Simulation summary

Compound & Space group & Method & Wavenumber of the lowest-lying optical phonon at the Brillouin zone centre (negative if imaginary) [cm^-1] \\
\hline
GePb6C & Pm & DFT (LDA) & 18.03 \\
CaMg2Pb & P4/mmm & DFT-PBEsol & 78.08 \\
AuSbSn2 & P-3m1 & DFT-PBE & 51.92 \\
NaLiZrMoO6 & R3 & PET-MAD-S 1.6+D3(BJ) (machine-learned potential) & 130.1 \\